Simulation summary

r2SCAN and r2SCAN+rVV10 gives rhombohedral Ga4AlSb5 (space group R3m) an electronic permittivity of 14.0, an ionic permittivity of 1.16, a refractive index of 3.74, a birefringence of 0.035, a reflectance below the gap of 0.334 and an electronic polarisability of 55.5 Å³ per formula unit.

HSE06 predicts that InAl3N4 (space group Cm) has an electronic permittivity of 4.67, a refractive index of 2.16, a birefringence of 0.062, a reflectance below the gap of 0.135 and an electronic polarisability of 12.2 Å³ per formula unit.

HSE06 predicts that Cd2Si2As3P (space group C2) has an electronic permittivity of 10.2, a refractive index of 3.19, a birefringence of 0.034, a reflectance below the gap of 0.273 and an electronic polarisability of 33.4 Å³ per formula unit.

HSE06 gives δ-yttrium pyrosilicate (space group Pnma) an electronic permittivity of 3.01, a refractive index of 1.73, a birefringence of 0.011, a reflectance below the gap of 0.072 and an electronic polarisability of 13.4 Å³ per formula unit. In experiments on Y2Si2O7 (phase not stated), the refractive index is 1.731 (at 589 nm, least principal value).

r2SCAN gives trigonal Ba3Bi2TeO9 (space group P-3c1) an electronic permittivity of 5.01, an ionic permittivity of 28.9, a refractive index of 2.24, a birefringence of 0.069, a reflectance below the gap of 0.146 and an electronic polarisability of 33.8 Å³ per formula unit.

r2SCAN and r2SCAN+rVV10 predicts that triclinic C6H12FeN8O8 (space group P-1) has an electronic permittivity of 3.69, an ionic permittivity of 1.34, a refractive index of 1.92, a birefringence of 0.694, a reflectance below the gap of 0.099 and an electronic polarisability of 37.0 Å³ per formula unit.

HSE06 gives CaMn(CO3)2 (space group R-3) an electronic permittivity of 2.78, a refractive index of 1.67, a birefringence of 0.189, a reflectance below the gap of 0.062 and an electronic polarisability of 9.98 Å³ per formula unit. In experiments on it, the refractive index is 1.536 (single crystal, at 589 nm, along c) and the size of the birefringence is 0.19 (kutnahorite, at 589 nm).

HSE06 gives orthorhombic Dy3NS3 (space group Pnma) an electronic permittivity of 6.09, a refractive index of 2.47, a birefringence of 0.041, a reflectance below the gap of 0.179 and an electronic polarisability of 22.0 Å³ per formula unit.

HSE06 gives monoclinic Mg2ZnO3 (space group Cc) an electronic permittivity of 3.04, a refractive index of 1.74, a birefringence of 0.005, a reflectance below the gap of 0.074 and an electronic polarisability of 6.86 Å³ per formula unit.

HSE06 predicts that rhombohedral Sr3TbRhO6 (space group R-3c) has an electronic permittivity of 4.13, a refractive index of 2.03, a birefringence of 0.168, a reflectance below the gap of 0.116 and an electronic polarisability of 19.1 Å³ per formula unit.

r2SCAN predicts that monoclinic Cd2OS (space group Cm) has an electronic permittivity of 6.16, an ionic permittivity of 5.09, a refractive index of 2.48, a birefringence of 0.041, a reflectance below the gap of 0.181 and an electronic polarisability of 12.1 Å³ per formula unit.

r2SCAN gives rhombohedral Ca2Ti7O16 (space group R-3) an electronic permittivity of 6.17, an ionic permittivity of 56.8, a refractive index of 2.48, a birefringence of 0.070, a reflectance below the gap of 0.181 and an electronic polarisability of 39.3 Å³ per formula unit.

HSE06 predicts that monoclinic AgSc(SeO4)2 (space group C2/m) has an electronic permittivity of 3.00, a refractive index of 1.73, a birefringence of 0.043, a reflectance below the gap of 0.072 and an electronic polarisability of 16.8 Å³ per formula unit.

r2SCAN gives monoclinic As2Te2O9 (space group Cc) an electronic permittivity of 3.96, an ionic permittivity of 12.4, a refractive index of 1.99, a birefringence of 0.156, a reflectance below the gap of 0.110 and an electronic polarisability of 22.2 Å³ per formula unit.

HSE06 predicts that monoclinic AgAlGe2O6 (space group C2/c) has an electronic permittivity of 2.93, a refractive index of 1.71, a birefringence of 0.049, a reflectance below the gap of 0.069 and an electronic polarisability of 12.9 Å³ per formula unit.

HSE06 predicts that monoclinic SiP2O7 (space group P21/c) has an electronic permittivity of 2.58, a refractive index of 1.60, a birefringence of 0.006, a reflectance below the gap of 0.054 and an electronic polarisability of 8.95 Å³ per formula unit.